VZnGa2 (I-4m2), (100) surface, 7.3 Å film by DFT-LDA (remark: doubtful: it includes the strain energy of another functional's geometry) -> surface energy 2.29 J/m2
Sc2GeTe (P63/mmc), Sb substituting for Ge, 1 in 8 by DFT-LDA -> density of states within about 0.4 eV of the Fermi level 0.331 states/eV per atom
kesterite Cu2ZnGeTe4, substitutional vanadium impurity at the Ge site, 1 in 4 by N12 (remark: doubtful: the moment doesn't fit the electron count, so bands are partly filled on this k-mesh) -> net spin moment of the cell 1.185 μB, largest spin moment on one atom 1.505 μB
Rh2CuAl8 (C2/m), neutral Cu on the Rh site (CuRh), 33-atom cell by optB86b-vdW -> density of states within about 0.4 eV of the Fermi level 0.280 states/eV per atom
LaRuSi2 (P21/m), (010) surface, 6.1 Å film by PET-MAD-S 1.6 (machine-learned potential) -> surface energy 1.53 J/m2
Ba2CoB2O6 (C2/m) by r2SCAN meta-GGA (remark: not the ground state) -> largest spin moment on one atom 2.662 μB
Ca2Au3InAl4 (P-4m2) by GGA-PBEsol -> volume 20.4 Å³/atom
Al4B4N7P (Pm), Si substituting for B (site 3 of 4), 12.5% Si by HSE06 hybrid DFT (remark: doubtful: the k-mesh, or the interpolation on it, may be too coarse) -> density of states within about 0.4 eV of the Fermi level 0.011 states/eV per atom